First-principles data

r2SCAN predicts that zinc at the Σ5 (310)[001] symmetric tilt grain boundary in fcc iridium (1 solute atom per 0.94 nm²) (remark: this method missed its lab check) has a solute binding energy at the most stable site relative to a substitutional site in bulk Ir, negative if bound of -0.31 eV.